amorphous SiCN:H with a hydrogen content of 39 at.% (simulation cell Si$_{36}$N$_{22}$C$_{28}$H$_{54}$), reaction Si-C + H2O → Si-OH + H-C of one molecule with one Si-C bond, at one 1.91 Å bond picked for a low transition state, with the attacked Si bonded to 1 N and 3 C, and the leaving C to 4 Si at angles of 99°, 102° and 108° to the bond, with the molecule beside it, before it reacts by r2SCAN+rVV10 (remark: the glass is a bond-switching model) => distance from the attacked Si to the leaving C 1.91 Å, distance from the attacked Si to the molecule's O 3.94 Å, distance from the molecule's O to the transferred H 0.97 Å, distance from the leaving C to the transferred H 3.61 Å